DFT results

Formula & Space group & Case & Method & Remark & Result \\
\hline
gas-phase reaction AsMe2(vinyl) → AsMe2 + vinyl & - & - & r2SCAN-D4//PBE0-D3(BJ) & not checked against measurements & bond dissociation enthalpy at 298 K 284.1 kJ/mol \\
bare Ru(0001) & - & ordered monolayer of the alcohol C4H10O (R-OH → RO* + ½ H2, R = butyl), 3.97 molecules per nm², 1 per cell & BEEF-vdW on rev-vdW-DF2 geometries & this kind of calculation missed its lab check; such changes were mostly too negative & WF shift vs. uncoated substrate -1.78 eV \\
tantalum diboride (TaB$_{2}$) & P6/mmm, No. 191 & hydrogen trapped by the boron vacancy, hydrogen with 3 Ta and 4 B in its coordination shell & DFT (r2SCAN) & the real crystal is probably full of vacancies, unlike this ideal one; rough, from a coarse k-mesh & V$_{rel}$ -0.6 Å³ \\
tetragonal BTO & P4mm, No. 99 & Fe incorporated on the Ba sublattice & hybrid DFT (HSE06) & the perfect host is probably unstable at 0 K; this charge state isn't settled & closest iron–oxygen distance, charge state +2 1.80 Å; magnitude of the Fe displacement from its lattice site for defect charge +2 1.36 Å; closest iron–oxygen distance, charge state +1 1.84 Å; magnitude of the Fe displacement from its lattice site for defect charge +1 1.46 Å; closest iron–oxygen distance, charge state 0 2.03 Å; magnitude of the Fe displacement from its lattice site for defect charge 0 1.17 Å \\
the aqueous cleavage of the Si-N bond of Si(OH)3-NH2 (a cluster model of silicon nitride) by F⁻ & - & 4 further explicit waters, etchant at 1 mol/L, associative path & B3LYP-D4/C-PCM & this method missed its lab check; ωB97M-V's Si-N barriers are far below those from measured etch rates & increase in Gibbs energy at 25 °C across the pair of points setting the barrier in ωB97M-V 48.0 kJ/mol \\
gas-phase silyl group transfer between Zn(C$_{2}$H$_{5}$)$_{2}$ and SiH$_{4}$ producing Zn(C$_{2}$H$_{5}$)(SiH$_{3}$) and C$_{2}$H$_{6}$ & - & - & transition-state theory with Eckart tunneling on ωB97M-V//ωB97X-D3(BJ) & not checked against measurements & log10(k$_{∞}$/k$_{coll}$) at 100 °C -27.1; log10(k$_{∞}$/k$_{coll}$) at 200 °C -22.2; log10(k$_{∞}$/k$_{coll}$) at 300 °C -19.0; log10(k$_{∞}$/k$_{coll}$) at 400 °C -16.7 \\
a-InGaZnO$_{4}$ at a low density of 4.75 g/cm³ & - & In atom (neighbours O at 2.01, 2.07, 2.14, 2.16 and 2.36 Å; nearest metal Ga at 3.29 Å; 4.99 Å from the defect) at an O vacancy (charge +1; the missing O was bonded to 1 In and 2 Ga; nearest metals Ga at 1.9 Å, In at 2.2 Å, Ga at 2.6 Å, Zn at 3.2 Å and Zn at 3.3 Å) & HSE06 on r2SCAN geometries & not checked against measurements; a learned potential made the glass; this method's Ga and In couplings were 30 to 70% too small in two measured radicals; the isotropic part lacks core polarization; this form is never the stable one in HSE06 & ¹¹⁵In isotropic hyperfine coupling constant 157 MHz; principal ¹¹⁵In hyperfine coupling constant of least magnitude 153 MHz; middle eigenvalue of the In-115 hyperfine matrix (ordered by magnitude) 154 MHz; strongest principal hyperfine coupling to the indium-115 nucleus 165 MHz \\
monoclinic HfO2 & P21/c & Ag migration by the interstitial mechanism, path: the lowest for long-range travel, charge +1 & DFT-PBEsol & a rival form or path lies close; not checked against measurements & pressure derivative of the migration barrier, dE_m/dP 5.8 Å³; slope of migration energy vs. tensile biaxial strain in the (001) plane -120 meV/%; change in migration barrier per unit tensile strain, uniaxial stress along [100] -33 meV/% \\
TiO$_{2}$ (rutile phase, 8-f.u. supercell, 1 Ti replaced with Hf) & - & (110) film coherently strained to RuO$_{2}$, space group Cm, ideal rutile axes with a ≤ b, single domain, constant strain, T = 0 K & r2SCAN+rVV10 with PBEsol's Born charges and ε∞ & this method missed its lab check; functionals disagree on how polar it is; for one orientation of the dopants; seems to include a switch that may be irreversible; the cell is polar, so this may be a frozen ferroelectric's response; its symmetry isn't settled; r2SCAN+rVV10 missed a lab check of how strain shifts anatase's soft mode; undoped rutile TiO2 comes out much too soft & out-of-plane polarization change ΔP$_{⊥}$ under a field of 1 MV/cm applied in the softer sense 31.59 μC/cm²; out-of-plane energy storage density at 1 MV/cm (softer polarity) 7.65 J/cm³ \\
alpha-quartz silicon dioxide & P3$_{2}$21, No. 154 & Te incorporated on the O sublattice, μ$_{tot}$(q = +2) = 2 μB, μ$_{tot}$(q = +1) = 1 μB, q = +2 in a metastable atomic configuration & DFT (r2SCAN) & such energies were too low in their lab check & classical (Franck-Condon) emission energy for radiative electron capture at charge +2 4.01 eV; vertical absorption energy for exciting a valence band electron to the defect at charge +2 2.59 eV \\
isolated neutral O–Bi atom pair & - & pair energy minus the sum of the isolated-atom energies, lowest state found & scalar-relativistic LDA & not checked against measurements & pair potential V(r) at r = 0.5 Å 1058.5 eV; pair potential V(r) at r = 0.6 Å 592.0 eV; pair potential V(r) at r = 0.7 Å 345.5 eV; pair potential V(r) at r = 0.8 Å 209.0 eV \\
dissociative electron capture by gaseous GeHFCl to give GeHF⁻ and atomic chlorine & - & - & PBE0-D3(BJ)//ωB97X-D3(BJ) & not checked against measurements & E$_{th}$ (thermochemical, 0 K) 1.66 eV \\
non-crystalline In-Ga oxide of metal composition In:Ga = 1:5 & - & Ga atom (bonded to 4 O; 3.73 Å from the defect) at an O vacancy holding one H (charge +1; as H on metal; the missing O was bonded to 3 Ga; nearest metals Ga at 1.8 Å, Ga at 1.8 Å, Ga at 2.2 Å, Ga at 3.5 Å and Ga at 3.9 Å) & LAK on r2SCAN geometries & such values missed their lab check; a learned potential made the glass & ⁷¹Ga quadrupolar coupling constant C_Q 15.0 MHz \\
CHNH$_{2}$* → CHNH* + H* on Co/Si-terminated CoSi$_{2}$(110) & - & - & rev-vdW-DF2 & this method missed its lab check & E$_{a}$ from the adsorbed reactant 0.92 eV \\
bimolecular gas-phase insertion step SiF$_{2}$ + NbF$_{5}$ → Nb(SiF$_{3}$)F$_{4}$ & - & - & PW6B95-D3(BJ)//ωB97X-D3(BJ) & the same calculation in ωB97M-V missed its lab check on transition metals' reaction enthalpies & enthalpy change from reactants to products at 298 K -111.2 kJ/mol \\
HF-induced splitting of GeH(GeH$_{3}$)$_{2}$-SiH$_{3}$ (SiGe model cluster) at its Ge–Si bond under aqueous conditions & - & adduct-free direct pathway, 1 M etchant, 3 added explicit waters & PBE0-D3(BJ)/SMD//B3LYP-D4 & this method missed its lab check & reactant-complex free energy at 25 °C, referenced to the free reactants 25.8 kJ/mol; Gibbs energy at 25 °C of the activated complex (forming Ge···F, breaking Ge···Si, transfer of H) minus that of the isolated reactants 196.9 kJ/mol; ΔG of the product complex vs. separated reactants (25 °C) 42.7 kJ/mol \\
interstitial O in a stack of amorphous HfO2 and amorphous SiO2 between TiN(001) electrodes with 1.7 more O per nm² & - & 2.0 Å from the electrode's outer plane at interface 1 (with the amorphous HfO2), 8.6×10¹³ per cm² & DFT-PBEsol & one site in one model; the defect moves or rebonds away from this site; includes a wider rearrangement of the stack; only its sign was checked against measurements & ΔΦ$_{e}$, positive for increasing effective work function 0.34 eV \\
OH⁻ attack on Si(SiH$_{3}$)$_{3}$–Cl (molecular model of silicon after a halogen etch) in water with rupture of the Si–Cl bond & - & adduct-free direct pathway, 1 M etchant, 3 added explicit waters & LC-ωPBE-D3(BJ)/SMD//B3LYP-D4 & this method missed its lab check; the change with temperature is unreliable; rough, as its top isn't a saddle & decadic logarithm of the Eyring–Polanyi rate per bond in s⁻¹ at 80 °C with etchant at 1 mol dm⁻³ 4.5 \\
gaseous SeBr3 & - & name: selenium tribromide & ωB97X-D3(BJ) & - & Se partial atomic charge (Hirshfeld) 0.27 e; least positive bromine partial atomic charge (Hirshfeld) -0.14 e; most positive stockholder (Hirshfeld) charge of any Br atom 0.00 e; unpaired spin population on selenium from Hirshfeld analysis 0.39; minimum Hirshfeld atomic spin population ρ$_{s}$(Br) 0.04; maximum Hirshfeld net spin (α − β) at any one bromine centre 0.29 \\
gaseous Hf(NEt2)4 & - & name: tetrakis(diethylamido)hafnium & ωB97X-D3(BJ) & - & ZPE correction 15.159 eV \\
one additional Cu atom in an amorphous SiOₓ network with x = 1.75 & - & charge state 0, averaged over the lowest-energy site in each cell & DD-PBE0 on r2SCAN geometries & not checked against measurements; the glass is a bond-switching model & solution energy with a gas-phase Cu atom as reference 0.08 eV \\
CH$_{3}$C(C)CH$_{2}$* on Ir(111) & - & - & rev-vdW-DF2 & - & minimum adsorbate–surface C–Ir distance 1.99 Å; longest C-C bond length in the adsorbate 1.51 Å; d_C–H of the adsorbed species 1.10 Å \\
gaseous YMe3 & - & name: trimethylyttrium & binary-encounter-Bethe (BEB) theory on Hartree-Fock orbitals with an ωB97M-V threshold & not checked against measurements; Hartree-Fock's electronic state may differ from DFT's & Maxwell-averaged electron ionisation rate coefficient ⟨σv⟩ at T$_{e}$ = 2 eV 8.1e-16 m³/s; Maxwell-averaged electron ionisation rate coefficient ⟨σv⟩ at T$_{e}$ = 3 eV 5.2e-15 m³/s; Maxwell-averaged electron ionisation rate coefficient ⟨σv⟩ at T$_{e}$ = 5 eV 2.8e-14 m³/s; Maxwell-averaged electron ionisation rate coefficient ⟨σv⟩ at T$_{e}$ = 10 eV 1.2e-13 m³/s \\
non-crystalline In–Ga–Zn oxide with [In]:[Ga]:[Zn] = 2:1:1 & - & metal with a share of the trapped electrons at an O vacancy holding one H (charge -1; with two electrons trapped on metals) & DFT (r2SCAN) & such values missed their lab check, which had only other elements; a learned potential made the glass; most sites may ionize in a larger cell; some sites aren't minima in HSE06; some sites include a lasting rearrangement of the glass; most sites are probably less stable than at charge +1 & site-averaged magnitude of C_Q for ¹¹⁵In (17 sites with In in that position) 293 MHz; lowest absolute value of C_Q(¹¹⁵In) across 17 sites occupied by indium 201 MHz; magnitude of the ¹¹⁵In NQCC C_Q, highest of 17 In-occupied sites 376 MHz; ¹¹⁵In C_Q magnitude std. dev. (1σ, 17 In sites) 61 MHz; unsigned ¹¹⁵In QCC (C_Q), avg. of the 4 sites with In–O CN of 3 278 MHz; unsigned ¹¹⁵In QCC (C_Q), avg. of the 10 sites with In–O CN of 4 294 MHz \\
La_W point defect in suspended monolayer 2H-WSe$_{2}$ & - & - & rev-vdW-DF2 & not checked against measurements & formation energy when neutral (from double-hcp La and bcc W) 1.15 eV \\
lone rhodium adatom on monolayer MoTe$_{2}$ & - & unreacted with the surface & r2SCAN+rVV10 & this method missed its lab check & atomic binding energy to the surface, referenced to the atom in vacuum (positive if bound) 3.06 eV \\
isolated neutral C–Mg atom pair & - & energetically most favorable electronic state identified & scalar-relativistic r2SCAN & - & highest occupied molecular orbital (HOMO) energy at r = 0.3 Å -5.63 eV; highest occupied molecular orbital (HOMO) energy at r = 0.35 Å -5.39 eV; highest occupied molecular orbital (HOMO) energy at r = 0.4 Å -4.88 eV; highest occupied molecular orbital (HOMO) energy at r = 0.45 Å -4.85 eV; highest occupied molecular orbital (HOMO) energy at r = 0.5 Å -4.92 eV; highest occupied molecular orbital (HOMO) energy at r = 0.6 Å -5.44 eV \\
gas-phase dissociation AlMe(NMe3) → AlMe + NMe3 & - & - & B2GP-PLYP-D3(BJ)//ωB97X-D3(BJ) & not checked against measurements & bond dissociation energy at 0 K 0.56 eV \\
slab of Si$_{0.5}$Ge$_{0.5}$(100) with OH and H bonded to the Si and Ge atoms of each dimer, respectively, on alternating sides of the row & - & etch step (*Ge)2(*GeH)Si(OH) + HF(g) + H2O(g) → (*Ge)2(*GeH)SiF + H2O(g) + H2O(g) (HF replacing OH, with H2O as the proton's relay), at the Si atom initially bonded to one O (1.66 Å) and three Ge (2.39, 2.39, 2.46 Å), 1.66 Å bond cleaved, 1.22 nm² surface cell & r2SCAN+rVV10 & one random arrangement of the alloy; the saddle covers only part of the step & zero-point contribution to the activation barrier measured from the adsorbed reactant -0.03 eV; ΔE$_{ZPE}$ of the transition state vs. separated reactants 0.18 eV \\
bare Al$_{2}$O$_{3}$(0001) (α phase) & - & reaction HfCl3* → HfCl2* + Cl* (further dissociation; following HfCl4 → HfCl3* + Cl*; the grafted Hf is bonded to three O of the surface), 1.37 nm² supercell & r2SCAN+rVV10 & not checked against measurements; a lower path may exist & activation energy relative to the initial point of the path 2.55 eV; activation energy of the reverse reaction 0.94 eV \\
non-crystalline In-Ga oxide of metal composition In:Ga = 1:1 & - & O atom (neighbours Ga at 1.86 Å (which has 3 O), Ga at 1.94 Å (5 O), In at 2.07 Å (7 O); 3.32 Å from the defect) at an O vacancy (charge 0; the missing O was bonded to 1 In and 2 Ga; nearest metals Ga at 1.6 Å, In at 1.6 Å, Ga at 2.7 Å, Ga at 3.0 Å and In at 3.2 Å) & r2SCAN with half a core hole & such values missed their lab check; a learned potential made the glass & oxygen K-edge absorption threshold shift ΔE relative to the same atom in the absence of the defect -0.64 eV; centre-of-gravity shift of the O K-edge absorption spectrum with respect to the same atom in the defect-free cell -0.16 eV \\
gaseous Ta(NH2)3 & - & name: triamidotantalum & ωB97M-V//ωB97X-D3(BJ) & not checked against measurements; spin-contaminated; more diffuse functions might bind the anion more; the ion is at best metastable & VDE of the anion 0.02 eV \\